Simulation summary

OH-terminated amorphous Al<sub>2</sub>O<sub>3</sub> (7.2 OH nm⁻²), MoO2Cl2 adsorbed on a full inhibitor layer of hexamethyldisilazane (bound by SiMe3(NHSiMe3) + H* → SiC3H9* + SiC3H11N; 2.7 per nm²), less one molecule per cell,, 1.11 nm² periodic slab model by transition-state theory on HSE06-D3(BJ)//r2SCAN+rVV10 (remark: not checked against measurements; one patch of a glass that a learned potential made; the slab has a lower form; with estimated vibrations) => activation energy for molecular desorption from the Arrhenius equation at 400 °C 1.25 eV, log10 of the rate constant for non-dissociative desorption in s⁻¹ at 250 °C 5.7, log10 of the rate constant for non-dissociative desorption in s⁻¹ at 400 °C 8.4, log10 of the rate constant for non-dissociative desorption in s⁻¹ at 550 °C 10.1
Ca<sub>2</sub>HfO<sub>4</sub> member of the Ruddlesden-Popper homologous series, film orientation: (001), biaxial strain: +2%, space group: Pbca by r2SCAN+rVV10 (remark: not checked against measurements) => Hf effective coordination number 6, maximum displacement d<sub>max</sub> of Hf from its ideal site 0.00 Å, maximum displacement d<sub>max</sub> of O from its ideal site 0.65 Å
amorphous InGaZnO4 (cooled at 3 K/ps), O atom (neighbours Ga at 1.97 Å (which has 3 O), In at 2.20 Å (5 O), In at 2.23 Å (4 O), In at 2.37 Å (6 O); 2.64 Å from the defect) at an O vacancy (charge +1; the missing O was bonded to 1 In, 1 Ga and 2 Zn; nearest metals Ga at 1.8 Å, Zn at 1.9 Å, In at 2.5 Å, Zn at 2.8 Å and Ga at 3.6 Å) by HSE06 on r2SCAN geometries (remark: not checked against measurements; a learned potential made the glass; it may ionize in a larger cell; this form is never the stable one in HSE06) => A<sub>iso</sub>(¹⁷O) -98.0 MHz, principal value of A(¹⁷O) with the smallest magnitude -89.0 MHz, ¹⁷O hyperfine principal value (intermediate in magnitude) -90.0 MHz, largest-magnitude principal value of the ¹⁷O hyperfine tensor -116 MHz
amorphous In-Ga-Zn oxide (In:Ga:Zn = 1:3:6), O atom (bonded to 2 Ga and 1 Zn; 2.86 Å from the defect) at an O vacancy holding two H (charge +2; as one H on metal and a hydroxyl; the missing O was bonded to 1 Ga and 3 Zn; nearest metals Ga at 1.7 Å, Zn at 2.0 Å, Zn at 2.1 Å, Zn at 2.4 Å and Ga at 3.3 Å) by r2SCAN (remark: such values missed their lab check; a learned potential made the glass; includes a lasting rearrangement of the glass) => C_Q (e²qQ/h) of ¹⁷O 5.00 MHz, asymmetry parameter of the nuclear quadrupole interaction 0.45
aqueous half-reaction [Ir(OH)4(H2O)2] + H⁺ + e⁻ ⇌ [Ir(OH)3(H2O)3] by r2SCAN-D4/SMD//B3LYP-D4 with 12 explicit outer waters (remark: the method's mean absolute error on like measurements is 0.30 V) => standard half-cell reduction potential versus SHE 0.49 V
amorphous multicomponent oxide with In, Ga and Zn cations in a mole ratio of 1:1:2, O atom (bonded to 1 In, 1 Ga and 1 Zn; 2.95 Å from the defect) at interstitial H (charge -1; as a hydroxyl; nearest metals Ga at 2.4 Å, In at 2.7 Å, In at 2.8 Å, Zn at 3.0 Å and In at 3.0 Å) by LAK on r2SCAN geometries (remark: such values missed their lab check; a learned potential made the glass; it may ionize in a larger cell; metals trap two of the electrons, and in HSE06 such forms are almost never as stable as charge +1; includes a lasting rearrangement of the glass) => C_Q (e²qQ/h) of ¹⁷O 4.69 MHz
amorphous In-Ga-Zn oxide (In:Ga:Zn = 5:1:3), Zn atom (bonded to 4 O; 3.20 Å from the defect) at an O vacancy holding one H (charge -1; as H on metal; the missing O was bonded to 3 In and 1 Zn; nearest metals In at 1.7 Å, Zn at 2.1 Å, In at 2.5 Å, In at 2.6 Å and In at 3.4 Å) by r2SCAN (remark: such values missed their lab check; a learned potential made the glass; it may ionize in a larger cell; metals trap two of the electrons, and in HSE06 such forms are almost never as stable as charge +1) => C_Q(⁶⁷Zn) 17.6 MHz, asymmetry parameter of the nuclear quadrupole interaction 0.62
two-atom system of uncharged Zn and Sn in free space, energies in the center-of-mass system, collision at zero impact parameter, lowest state found by scalar-relativistic MP2 (remark: not checked against measurements) => r<sub>min</sub>(E = 1 eV) 2.047 Å, r<sub>min</sub>(E = 3 eV) 1.872 Å, r<sub>min</sub>(E = 10 eV) 1.624 Å, r<sub>min</sub>(E = 30 eV) 1.376 Å, r<sub>min</sub>(E = 100 eV) 1.111 Å, r<sub>min</sub>(E = 300 eV) 0.879 Å
α-quartz SiO<sub>2</sub>, Sn<sub>Si</sub>-H<sub>i</sub>, charge 0, spin 1/2, about C1 symmetry, nucleus: Sn with 3 O at 1.94 to 2.01 Å, part of the defect and with the most spin by r2SCAN on HSE06 geometries (remark: the isotropic part lacks core polarization) => a<sub>iso</sub>(¹¹⁹Sn) -15361 MHz, A<sub>dip</sub>(¹¹⁹Sn) (A∥ = A<sub>iso</sub> + 2A_dip) -263 MHz
an O vacancy in amorphous Ga-Zn oxide (Ga:Zn = 1:1), 162-atom sample no. 3 by r2SCAN + transition-state theory (remark: a learned potential made the glass; not checked against measurements) => log10 of the defect diffusion coefficient in cm²/s at 100 °C, with the Fermi level at the CBM and trapping at charge 0 -20.3, log10 of the defect diffusion coefficient in cm²/s at 200 °C, with the Fermi level at the CBM and trapping at charge 0 -15.9, log10 of the defect diffusion coefficient in cm²/s at 300 °C, with the Fermi level at the CBM and trapping at charge 0 -13.2, log10 of the defect diffusion coefficient in cm²/s at 400 °C, with the Fermi level at the CBM and trapping at charge 0 -11.3
layered hexagonal (held flat) AlN with Mg on 8.33% of the cation sites and Zr on 8.33% of the cation sites, stress-free, one quasi-random Al40Mg4Zr4N48 cell by r2SCAN+rVV10 (remark: not checked against measurements) => lattice parameter a 3.349 Å, c-axis length 4.236 Å
gaseous AlCl3(py)⁺, doublet, cation of: trichloro(pyridine)aluminium by ωB97X-D3(BJ) => Al Hirshfeld charge 0.49 e, lowest net atomic charge on Cl from Hirshfeld population analysis -0.14 e, highest Hirshfeld charge on any Cl atom 0.06 e, Hirshfeld charge on the pyridine ligand 0.51 e, Al Hirshfeld spin population 0.01, lowest Hirshfeld spin population among the chlorine atoms 0.00
amorphous HfO2 with 6.7 OH per nm², tetrakis(dimethylamido)hafnium adsorbed on a full inhibitor layer of methoxytrimethylsilane (bound by SiMe3(OMe) + H* → SiC3H9* + CH4O; 2.5 per nm²), 1.19 nm² cell by HSE06-D3(BJ)//r2SCAN+rVV10 (remark: not checked against measurements; one patch of a glass that a learned potential made) => adsorption energy of the intact molecule, negative when bound -1.02 eV
monoclinic ZrO<sub>2</sub>, point defect W<sub>i</sub> by r2SCAN => Bader charge of the W atom in charge state +6 2.98 e, Bader charge of the W atom in charge state +5 2.69 e, Bader charge of the W atom in charge state +4 2.36 e, Bader charge of the W atom in charge state +3 2.05 e, Bader charge of the W atom in charge state +2 1.71 e, Bader charge of the W atom in charge state +1 1.34 e
amorphous Si<sub>44</sub>N<sub>62</sub>H<sub>26</sub> (a model of SiN:H at 20 at.% H concentration), reaction Si-N + H2 → Si-H + H-N of one molecule with one Si-N bond, for cleavage of one 1.75 Å bond selected for a low transition-state energy, where the attacked Si has 4 N neighbors and the departing N has 3 Si neighbors, with angles of 116° and 133° to the bond at that N by rev-vdW-DF2 on r2SCAN+rVV10 geometries (remark: the same calculation in r2SCAN+rVV10 missed its lab check on reaction energies; the glass is a bond-switching model; the attacked bond doesn't fully break) => ΔE<sub>rxn</sub> (vs. free molecule + empty glass, negative = favourable) -0.21 eV
NH adsorbed on TiN(111), with a full layer of NH in the places of the next N, associative (non-dissociative) adsorption at 1.08 nm⁻² by r2SCAN+rVV10 (remark: an idealized termination; a bond of the surface opens) => total Bader charge summed over the adsorbate atoms, net of nuclear charge -0.97 e, ΔΦ<sub>ads</sub> 0.92 eV, absolute net spin population of the adsorbate from Hirshfeld analysis 0.00 μ_B